| compound | system | theory | remark | result |
|---|---|---|---|---|
| low-cristobalite SiO2 (101) facet terminated by single silanols at 4.9/nm² | N atom (in BClH2N; bonded to 2 H and B; accepting an H bond from O, donating an H bond to O) of the adsorbed product of the step O-BCl2* + NH3 → O-BCl(NH2)* + HCl (earlier: BCl3 binds at O-H and loses Cl as HCl), coverage 0.61 × 10¹⁴ cm⁻² | r2SCAN ΔSCF on r2SCAN+rVV10 geometries | not checked against measurements; the product may have lower forms | N 1s binding energy shift relative to N bonded to 3 H in gas-phase NH3 -0.43 eV; initial-state contribution to the N 1s core-level shift relative to N bonded to 3 H in gas-phase NH3 1.29 eV; N 1s final-state shift (screening part only) vs. N bonded to 3 H in NH3(g) -1.72 eV |
| β-silicon nitride | vacancy-Mg pair (V_N–Mg_Si), charge +1, on the N site with 3 Si at 1.73 Å, atom: N with 2 Si at 1.65 to 1.66 Å and 1 Mg at 1.90 Å, 1.9 Å from the defect | PBEsol ΔSCF on r2SCAN geometries | such values missed their lab check | N 1s XPS chemical shift vs. the equivalent site in the defect-free crystal -1.17 eV; N 1s core-level binding energy shift relative to the average over N sites in the perfect crystal -1.07 eV |